DFT results

When Ba8Bi15NbO48 in P312 is calculated with HSE06, the calculated Eg (with SOC) is 2.80 eV. When Cu8Ga7SbO16 in C2/m is calculated with r²SCANh, the calculated Eg (with SOC) is 2.22 eV, the mass per unit volume is 6.27 g/cm³ and the ΔE vs. competing phases is 90 meV atom⁻¹. When Ba15SnTe8O40 in P1 is calculated with r²SCANh, the calculated Eg (with SOC) is 3.68 eV, the mass per unit volume is 6.35 g/cm³ and the ΔE vs. competing phases is 63 meV atom⁻¹. When Ag8Hf3Zr(PO4)8 in P-1, triclinic is calculated with r²SCANh, the calculated Eg (with SOC) is 4.29 eV, the mass per unit volume is 5.08 g/cm³ and the ΔE vs. competing phases is 46 meV atom⁻¹. We ran r²SCANh on PbHg15Cd16O32 in C2/m, monoclinic and found that its calculated Eg (with SOC) is 1.57 eV, its mass per unit volume is 9.46 g/cm³ and its ΔE vs. competing phases is 31 meV atom⁻¹. We ran HSE06+D3 on InSb15Br48 in Cm and found that its calculated Eg (with SOC) is 2.98 eV, its mass per unit volume is 4.66 g/cm³ and its ΔE vs. competing phases is 23 meV atom⁻¹. When GeMo31S64 in P-6m2, hexagonal is calculated with HSE06, the calculated Eg (with SOC) is 0.41 eV. When Cs16LiCu15Se16 in C2/m, monoclinic is calculated with HSEsol, the calculated Eg (with SOC) is 2.42 eV, the mass per unit volume is 4.63 g/cm³ and the ΔE vs. competing phases is 42 meV atom⁻¹. When Zn8Ge4Si4BiP15 in P1, triclinic is calculated with r²SCANh, the calculated Eg (with SOC) is 1.39 eV, the mass per unit volume is 4.16 g/cm³ and the ΔE vs. competing phases is 41 meV atom⁻¹. When Ag8BiCd16Ga7S32 in Cm, monoclinic is calculated with r²SCANh, the calculated Eg (with SOC) is 1.86 eV, the mass per unit volume is 4.78 g/cm³ and the ΔE vs. competing phases is 15 meV atom⁻¹. When SrMg15Se8S8 in Fmm2, orthorhombic is calculated with r²SCANh, the calculated Eg (with SOC) is 3.79 eV, the mass per unit volume is 2.77 g/cm³ and the ΔE vs. competing phases is 64 meV atom⁻¹. We ran HSEsol on Ba7CaAs16S32 in P1, triclinic and found that its calculated Eg (with SOC) is 2.69 eV, its mass per unit volume is 3.68 g/cm³ and its ΔE vs. competing phases is 59 meV atom⁻¹. When Al16C8TeS7 in I-4, tetragonal is calculated with r²SCANh, the calculated Eg (with SOC) is 2.04 eV, the mass per unit volume is 2.93 g/cm³ and the ΔE vs. competing phases is 37 meV atom⁻¹. We ran HSE06 on Th(HF)(HNO3)15(XeF2)14(NO3)XeF3 in Cm, monoclinic and found that its calculated Eg (with SOC) is 2.09 eV. We ran HSEsol on SrCd23Be6Se30 in P1, triclinic and found that its calculated Eg (with SOC) is 1.80 eV, its mass per unit volume is 5.54 g/cm³ and its ΔE vs. competing phases is 38 meV atom⁻¹. We ran HSE06+D3 on MgSn7(SCN)8F8 in Cm, monoclinic and found that its calculated Eg (with SOC) is 3.64 eV, its mass per unit volume is 3.25 g/cm³ and its ΔE vs. competing phases is 328 meV atom⁻¹.